DFT results

When the gas-phase reaction SiMe3(NEtMe) → SiHMe3 + MeN=CHMe is calculated with CCSD(T)//PBE0-D3(BJ) (remark: not checked against measurements), the molar enthalpy of reaction, Δ_rH_m, at 298 K is 126.6 kJ/mol.

We ran r2SCAN-D4//ωB97X-D3(BJ) on the gas-phase ligand-exchange reaction NbCl5 + SiH3N(CH3)2 → Nb(N(CH3)2)Cl4 + SiH3Cl (remark: not checked against measurements) and found that its H(products) − H(reactants) at 298 K is -42.7 kJ/mol.

When the gas-phase oxidative-addition pathway from RhCl(PF3) + N2H4 to Rh(NH2)2Cl(PF3) is calculated with r2SCAN-D4//ωB97X-D3(BJ) (remark: the same calculation in ωB97M-V missed its lab check on transition metals' reaction enthalpies; the path may end in a higher isomer of the product), the H(products) − H(reactants) at 298 K is -244.5 kJ/mol.

When the gas-phase reaction AlF3 + H2S → AlF2(SH) + HF is calculated with ωB97M-V//PBE0-D3(BJ) (remark: not checked against measurements), the molar enthalpy of reaction, Δ_rH_m, at 298 K is 63.5 kJ/mol, the Gibbs free energy of reaction at 298 K and 1 bar is 62 kJ/mol, the Gibbs free energy of reaction at 500 K and 1 bar is 60 kJ/mol and the Gibbs free energy of reaction at 700 K and 1 bar is 58 kJ/mol.

We ran PW6B95-D3(BJ)//ωB97X-D3(BJ) on the gas-phase ligand exchange Zn(CH3)2 + SiH3N(CH3)2 → Zn(N(CH3)2)(CH3) + SiH3CH3 (remark: not checked against measurements) and found that its H(products) − H(reactants) at 298 K is 22.1 kJ/mol.

When the gas-phase reaction Ta(CH3O)5 → Ta(CH3O)3(HCHO) + CH3OH is calculated with RPBE//PBE0-D3(BJ) (remark: not checked against measurements), the 298 K enthalpy of reaction is 137.7 kJ/mol.

When the gas-phase reaction Mo(NtBu)2(Me-amd)2 + NH3 → Mo(NtBu)2(NH2)(Me-amd) + HMe-amd (Me-amd: N,N'-dimethylacetamidinato) is calculated with ωB97M-V//PBE0-D3(BJ) (remark: not checked against measurements), the molar enthalpy of reaction, Δ_rH_m, at 298 K is 44.9 kJ/mol, the Gibbs free energy of reaction at 298 K and 1 bar is 33 kJ/mol, the Gibbs free energy of reaction at 500 K and 1 bar is 22 kJ/mol and the Gibbs free energy of reaction at 700 K and 1 bar is 10 kJ/mol.

We ran ωB97M-V//PBE0-D3(BJ) on the gas-phase reaction BCl2(OiPr) → BCl2(OH) + propene (remark: not checked against measurements) and found that its molar enthalpy of reaction, Δ_rH_m, at 298 K is 69.6 kJ/mol, its Gibbs free energy of reaction at 298 K and 1 bar is 18 kJ/mol, its Gibbs free energy of reaction at 500 K and 1 bar is -19 kJ/mol and its Gibbs free energy of reaction at 700 K and 1 bar is -55 kJ/mol.

We ran ωB97M-V//PBE0-D3(BJ) on the gas-phase reaction SiEt(OMe)3 → SiH(OMe)3 + C2H4 (remark: not checked against measurements) and found that its molar enthalpy of reaction, Δ_rH_m, at 298 K is 138.1 kJ/mol, its Gibbs free energy of reaction at 298 K and 1 bar is 91 kJ/mol, its Gibbs free energy of reaction at 500 K and 1 bar is 58 kJ/mol and its Gibbs free energy of reaction at 700 K and 1 bar is 25 kJ/mol.

We ran r2SCAN-D4//PBE0-D3(BJ) on the gas-phase reaction CdMe2 + NH3 → CdMe(NH2) + CH4 (remark: not checked against measurements) and found that its molar enthalpy of reaction, Δ_rH_m, at 298 K is -23.5 kJ/mol.

We ran PW6B95-D3(BJ)//ωB97X-D3(BJ) on the gas-phase reaction Al(CH3)3 + cyclo[OSiH2OSiH2OSiH2] → Al(OSiH2OSiH2OSiH2CH3)(CH3)2 (second reactant: a molecular model of a siloxane ring of three Si; surface modeled: silica) (remark: not checked against measurements; the new group bends back onto the metal, which a surface may not allow) and found that its H(products) − H(reactants) at 298 K is -123.4 kJ/mol.

We ran CCSD(T)//PBE0-D3(BJ) on the gas-phase reaction RuCpEt(CO)2 + SiH4 → RuCpH(CO)2 + SiH3Et (remark: not checked against measurements) and found that its molar enthalpy of reaction, Δ_rH_m, at 298 K is -55.7 kJ/mol.

We ran r2SCAN-D4//PBE0-D3(BJ) on the gas-phase reaction CH3N(CH3)CH2CH2NCH2 → HN(CH3)2 + CH2CHNCH2 (remark: not checked against measurements) and found that its 298 K enthalpy of reaction is 60.6 kJ/mol.

When the gas-phase reaction TaEt5 → TaHEt4 + C2H4 is calculated with ωB97M(2)//PBE0-D3(BJ) (remark: not checked against measurements), the molar enthalpy of reaction, Δ_rH_m, at 298 K is 106.5 kJ/mol.

When the gas-phase reaction Sc(Me-amd)3 → ScH(Me-amd)2 + CH3NC(CH3)NCH2 (Me-amd: N,N'-dimethylacetamidinate) is calculated with r2SCAN-D4//PBE0-D3(BJ) (remark: not checked against measurements), the 298 K enthalpy of reaction is 322.9 kJ/mol.

When the gas-phase oxidative addition WCp2 + CH3OH → WH(CH3O)Cp2 is calculated with PW6B95-D3(BJ)//ωB97X-D3(BJ) (remark: the same calculation in ωB97M-V missed its lab check on transition metals' reaction enthalpies; strong spin-orbit coupling is left out), the H(products) − H(reactants) at 298 K is -158.4 kJ/mol.

When the gas-phase reaction PdCp(allyl) + HF → Pd(allyl)F + CpH is calculated with ωB97M(2)//PBE0-D3(BJ) (remark: not checked against measurements), the molar enthalpy of reaction, Δ_rH_m, at 298 K is 121.5 kJ/mol.

We ran r2SCAN-D4//PBE0-D3(BJ) on the gas-phase reaction As(NEt2)3 + NH3 → As(NH2)(NEt2)2 + HNEt2 (remark: not checked against measurements) and found that its molar enthalpy of reaction, Δ_rH_m, at 298 K is 1.4 kJ/mol.

We ran CCSD(T)//ωB97X-D3(BJ) on the homogeneous gas reaction in which CrO2Cl2 and Al(CH3)3 swap ligands to yield CrO2(CH3)Cl and Al(CH3)2Cl (remark: not checked against measurements; a species has a lower, rearranged form) and found that its H(products) − H(reactants) at 298 K is -98.6 kJ/mol.

When the gas-phase reaction SiPh(OMe)3 + NH3 → SiPh(NH2)(OMe)2 + MeOH is calculated with ωB97M(2)//PBE0-D3(BJ) (remark: not checked against measurements), the molar enthalpy of reaction, Δ_rH_m, at 298 K is 47.0 kJ/mol.

When the gas-phase reaction AlH2Br → AlBr + H2 is calculated with ωB97M(2)//PBE0-D3(BJ) (remark: not checked against measurements), the 298 K enthalpy of reaction is 62.0 kJ/mol.

When the gas-phase reaction WF6 + Si(CH3)(OSiH3)3 → W(CH3)F5 + SiF(OSiH3)3 (second reactant: a molecular model of a methyl; surface modeled: a low-k organosilicate) is calculated with ωB97M-V//ωB97X-D3(BJ) (remark: not checked against measurements), the H(products) − H(reactants) at 298 K is 25.1 kJ/mol, the ΔGr at 1 bar and 100 °C is 12.4 kJ/mol, the ΔGr at 1 bar and 200 °C is 9.6 kJ/mol, the ΔGr at 1 bar and 300 °C is 6.9 kJ/mol and the ΔGr at 1 bar and 400 °C is 4.4 kJ/mol.

When the gas-phase reaction HfCpCl3 + Si(NH2)4 → Hf(NH2)Cl3 + Si(NH2)3(cyclo[CHCHCHCHCH]) (second reactant: a molecular model of an amino group; surface modeled: silicon nitride) is calculated with PW6B95-D3(BJ)//ωB97X-D3(BJ) (remark: not checked against measurements), the H(products) − H(reactants) at 298 K is 151.3 kJ/mol.

When the gas-phase reaction Cu(thd)2 + H2 → CuH(thd) + Hthd (thd: 2,2,6,6-tetramethyl-3,5-heptanedionato) is calculated with ωB97M(2)//PBE0-D3(BJ) (remark: not checked against measurements), the molar enthalpy of reaction, Δ_rH_m, at 298 K is 142.5 kJ/mol.

We ran PBE0-D3(BJ)//ωB97X-D3(BJ) on the homogeneous gas reaction in which NbCl5 and Al(C2H5)3 swap ligands to yield Nb(C2H5)Cl4 and Al(C2H5)2Cl (remark: not checked against measurements) and found that its H(products) − H(reactants) at 298 K is -69.7 kJ/mol.

When the gas-phase reaction HfCp2Me2 + HF → HfCpMe2F + CpH is calculated with CCSD(T)//PBE0-D3(BJ) (remark: not checked against measurements), the molar enthalpy of reaction, Δ_rH_m, at 298 K is -24.8 kJ/mol.

When the reaction BCl3(g) + SiH4(g) → BCl2SiH3(g) + HCl(g) is calculated with r2SCAN-D4//ωB97X-D3(BJ) (remark: not checked against measurements), the H(products) − H(reactants) at 298 K is 93.4 kJ/mol.

We ran ωB97M-V//PBE0-D3(BJ) on the gas-phase reaction Ta(OEt)5 → TaH(OEt)4 + MeCHO (remark: not checked against measurements) and found that its molar enthalpy of reaction, Δ_rH_m, at 298 K is 193.5 kJ/mol, its Gibbs free energy of reaction at 298 K and 1 bar is 139 kJ/mol, its Gibbs free energy of reaction at 500 K and 1 bar is 101 kJ/mol and its Gibbs free energy of reaction at 700 K and 1 bar is 62 kJ/mol.

When the gas-phase reaction RuOF3 → RuOF2 + F is calculated with ωB97M(2)//PBE0-D3(BJ) (remark: not checked against measurements; a ground state's spin is unsure), the 298 K enthalpy of reaction is 285.0 kJ/mol.

When the gas-phase ligand-exchange reaction WCl6 + SiH3N(CH3)2 → W(N(CH3)2)Cl5 + SiH3Cl is calculated with ωB97M-V//ωB97X-D3(BJ) (remark: not checked against measurements), the H(products) − H(reactants) at 298 K is -82.8 kJ/mol, the ΔGr at 1 bar and 100 °C is -87.6 kJ/mol, the ΔGr at 1 bar and 200 °C is -88.6 kJ/mol, the ΔGr at 1 bar and 300 °C is -89.6 kJ/mol and the ΔGr at 1 bar and 400 °C is -90.6 kJ/mol.

We ran CCSD(T)//PBE0-D3(BJ) on the gas-phase reaction Al(CH3)3 → Al(CH3)2 + CH3 (remark: not checked against measurements) and found that its 298 K enthalpy of reaction is 344.6 kJ/mol.

When the gas-phase reaction In(NMe2) → InH + MeN=CH2 is calculated with PBE0-D3(BJ) (remark: not checked against measurements), the molar enthalpy of reaction, Δ_rH_m, at 298 K is 154.7 kJ/mol and the reaction entropy at 298 K and 1 bar is 143 J/(mol K).